compound, symmetry, system, method, remark, result
CaLa2SiO6, Cmc21, (221) surface, DFT-r2SCAN, -, γ_surf 0.93 J/m^2
RbNb2O4, Amm2, -, DFT-r2SCAN, -, average volume per atom 13.4 A^3/atom
RbK2PrV2O8, C2/c, -, DFT-r2SCAN, 4f levels left out, theoretical electronic band gap 3.91 eV
LiZnScO3, Pnma, -, r2SCAN+rVV10, -, crystal density 4.71 g cm⁻³; signed distance to the hull of all other phases (positive above) 56 meV/atom; atomization energy per atom 5.36 eV atom⁻¹
K2Th2O5, C2/m, -, DFT-PBEsol, -, rigidity modulus 25 GPa; modulus of elasticity in tension 65 GPa
SnGe9, I-4, (112) surface, r2SCAN+rVV10, -, γ_surf 1.25 J/m^2
Sc2HfPt3SnSb2, P-4m2, (001) surface, r2SCAN+rVV10, -, electron affinity at the semilocal level 3.42 eV; semilocal ionization energy 4.21 eV
K2ZnSiSe4, I-42m, -, r2SCAN+rVV10, -, crystal density 4.02 g cm⁻³; signed distance to the hull of all other phases (positive above) 5 meV/atom; atomization energy per atom 3.44 eV atom⁻¹
Cs2Sn2O3, R-3m, -, DFT-HSE06, -, total magnetic moment per atom 0.00 μB/atom
GaN, P4/nmm, -, G0W0@r2SCAN (with r2SCAN's spin-orbit coupling added), -, theoretical direct QP gap (G₀W₀+SOC) 2.54 eV; theoretical G₀W₀+SOC gap difference Eg(direct) − Eg(fundamental) 0.30 eV
Fe2Pt4Si, P4/mmm, -, DFT-r2SCAN, -, rigidity modulus 91 GPa; modulus of elasticity in tension 239 GPa
ErCo3Si2, Imma, compare: mixture, DFT (LDA), 4f levels left out, V_LDA 12.62 A^3/atom; E_f (LDA) -0.849 eV atom⁻¹
(COS)(CO2)7, R3, -, r2SCAN+rVV10, -, total magnetic moment per atom 0.00 μB/atom
Ba4La6Si6O25, Pm, -, DFT-r2SCAN, -, heat of formation -3.44 eV atom⁻¹
CsBaI3, Pnma, -, DFT-HSE06, -, theoretical electronic band gap 5.11 eV
Ga2SeS, P63mc, (11-20) surface, r2SCAN+rVV10, -, γ_surf 0.87 J/m^2
Y5IrSn3, P63/mcm, -, DFT-r2SCAN, -, heat of formation -0.87 eV atom⁻¹
MgZn3O4, Pmn21, -, "r2SCAN for the defects, against the other code's G0W0 band edges", -, p-type pinning level above the G0W0 valence band edge 0.81 eV; n-type pinning energy below the G0W0 conduction band minimum -1.42 eV
LiFeO2, C2/m, (001) surface, DFT-r2SCAN, may be polar, γ_surf 1.78 J/m^2
K4Zn3H2F8, I4/mmm, -, DFT-HSE06, -, theoretical electronic band gap 5.50 eV
NaNbS6, Cc, -, r2SCAN+rVV10, -, rigidity modulus 15 GPa; modulus of elasticity in tension 38 GPa
Co3Pt, P2/m, -, DFT-r2SCAN, -, average volume per atom 12.2 A^3/atom
Na6CrO4(O2)2, P21/c, -, DFT-r2SCAN, -, heat of formation -1.55 eV atom⁻¹
Pd4Sb, I4/m, (231) surface, DFT-r2SCAN, -, γ_surf 1.27 J/m^2